DFT results

Stillinger-Weber (force field) gives CdZnSSe [Pmm2] (at 0.5 GPa) a V/N of 23.6 Å^3/atom. SevenNet-l3i5 (machine-learned potential) predicts that MoWO$_6$ [Cmcm, orthorhombic] (-4.5% equibiaxial strain in (001)) has a V/N of 13.5 Å^3/atom. LDA predicts that H$_4$AsF [P6$_3$mc, hexagonal] has a V/N of 19.1 Å^3/atom. SevenNet-l3i5 (machine-learned potential) predicts that Bi$_2$Te [P$\bar{3}$m1, trigonal] (-0.75% equibiaxial strain in (0001)) has a V/N of 35.7 Å^3/atom.